Crystal  Space group  System  Functional  B0 [GPa]
Be2Zn3Se3Te2  Cm  -  PET-OMAD-S+D3(BJ) (machine-learned potential)  65
B2 MgLa  -  -  DFT (PBEsol)  37
Ta3W2Ni  Cmmm  -  MACE-MPA-0 (machine-learned potential)  242
Sc2O  P-3m1  -  DFT (PBEsol)  110
Zr2Te  P63/mmc  -  hybrid DFT (HSE06)  102
Rb2SBr4  I4/mmm  -  AM05  8
cubic NiP2  Pa-3  -  DFT (PBEsol)  166
CsZnBi  P4/nmm  -  PET-MAD-S 1.6 (machine-learned potential)  15
YRu  Pm-3m  -  DFT (PBEsol)  124
Ta3Sn  Pm-3n  -  DFT (r2SCAN)  190
Ta4Mn  I4/m  -  DFT (PBEsol)  222
In3Ga3AsN5  Pm  -  GFN1-xTB (tight binding)  70
Ti4MoIr3  I4/mmm  -  DFT (PBEsol)  237
AuBi  P63/mmc  -  hybrid DFT (HSE06)  84
Cu7In  Fm-3m  -  PET-OMat-S (machine-learned potential)  122
MgSnH6  R-3  -  DFT (PBEsol)  23
Hf3NbCN2  Imm2  -  PET-OMAD-S (machine-learned potential)  214
La4NbSe2S  Fmmm  -  SevenNet-l3i5 (machine-learned potential)  49
Heusler TiFe2Si  -  at the lattice parameters of TiFe2Ge  DFT (LDA)  221
ScIn3N4  P-43m  -  PET-MAD-S 1.6 (machine-learned potential)  135
Fe2PdB2  P4/mbm  -  DFT (LDA)  273
ZnSbAs  P3m1  -  DFT (PBEsol)  69
SnCd3Se4  P2/c  -  PET-OMat-S (machine-learned potential)  55
Sc2ZrNiCu2Ga3  Imm2  -  SevenNet-0 (machine-learned potential)  108